Simulation summary

* IrGa3 [P42/mnm, #136], electron carriers: HSE06 + SOC Seebeck coefficient at 300 K (doping 1e+18 per cm³) 36 μV/K, Seebeck coefficient at 300 K (doping 1e+19 per cm³) 2 μV/K, Seebeck coefficient at 300 K (doping 1e+20 per cm³) -43 μV/K
* CdZnO2 [Pna21, #33], holes: HSE06 + SOC Seebeck coefficient at 300 K (doping 1e+18 per cm³) 624 μV/K, Seebeck coefficient at 300 K (doping 1e+19 per cm³) 426 μV/K, Seebeck coefficient at 300 K (doping 1e+20 per cm³) 236 μV/K, Seebeck coefficient at 300 K (doping 1e+21 per cm³) 93 μV/K
* CaCu2Si2 [I4/mmm, #139], electron carriers: r2SCAN + SOC (remark: The undoped crystal's own electrons and holes change the coefficient by 10 μV/K or more up to 10²¹ per cm³ at 300 K, up to 10²¹ at 600 K and up to 10²¹ at 900 K, and the second set's often at heavier doping and lower temperature too. Those values, of which some even have their sign reversed, hang on the overlap, and on giving electrons and holes the same relaxation time. r2SCAN can close a real gap) Seebeck coefficient at 300 K (doping 1e+18 per cm³) 1 μV/K, Seebeck coefficient at 300 K (doping 1e+19 per cm³) 1 μV/K, Seebeck coefficient at 300 K (doping 1e+20 per cm³) 1 μV/K, Seebeck coefficient at 300 K (doping 1e+21 per cm³) 2 μV/K
* BaB2O4 [R3c], electrons: r2SCAN + SOC Seebeck coefficient at 300 K (doping 1e+18 per cm³) -412 μV/K, Seebeck coefficient at 300 K (doping 1e+19 per cm³) -220 μV/K, Seebeck coefficient at 300 K (doping 1e+20 per cm³) -72 μV/K
* Rb2PtF6 [P-3m1, #164], electron carriers: HSE06 + SOC (remark: The electrons are so heavy that they may hop rather than move in bands, which the calculation assumes) Seebeck coefficient at 300 K (doping 1e+18 per cm³) -788 μV/K, Seebeck coefficient at 300 K (doping 1e+19 per cm³) -589 μV/K, Seebeck coefficient at 300 K (doping 1e+20 per cm³) -391 μV/K, Seebeck coefficient at 300 K (doping 1e+21 per cm³) -191 μV/K
* CdZn3Se4 [P-43m], electrons: HSE06 + SOC Seebeck coefficient at 300 K (doping 1e+18 per cm³) -235 μV/K, Seebeck coefficient at 300 K (doping 1e+19 per cm³) -82 μV/K, Seebeck coefficient at 300 K (doping 1e+20 per cm³) -22 μV/K
* MgPt3O6 [Cmmm], electrons: HSE06 + SOC Seebeck coefficient at 300 K (doping 1e+18 per cm³) -648 μV/K, Seebeck coefficient at 300 K (doping 1e+19 per cm³) -451 μV/K, Seebeck coefficient at 300 K (doping 1e+20 per cm³) -264 μV/K, Seebeck coefficient at 300 K (doping 1e+21 per cm³) -120 μV/K
* GaH2(BH4) [C2/c, #15], electron carriers: r2SCAN + SOC Seebeck coefficient at 300 K (doping 1e+18 per cm³) -491 μV/K, Seebeck coefficient at 300 K (doping 1e+19 per cm³) -300 μV/K, Seebeck coefficient at 300 K (doping 1e+20 per cm³) -153 μV/K, Seebeck coefficient at 300 K (doping 1e+21 per cm³) -57 μV/K